First-principles data

crystal  symmetry  functional  remark  magnetic moment [μB per atom]
cubic BaPd3Ti4O12  I23  DFT (r2SCAN)  -  0.00
Zn2Sn2SbAs3  C2  r²SCAN+rVV10  -  0.00
3R-CuAlO2  -  r²SCANh  -  0.00
triclinic CuNi8F24  P1  DFT (r2SCAN)  the magnetic order is undecided  0.15
monoclinic Ba3TeO6  Cc  DFT (r2SCAN)  -  0.00
monoclinic CdIn2GeN4  Pc  DFT (r2SCAN)  -  0.00
rhombohedral Pt5Al2O4  R3m  DFT (r2SCAN)  -  0.00
monoclinic ZrTe2Br5  C2/m  r²SCAN+rVV10  -  0.00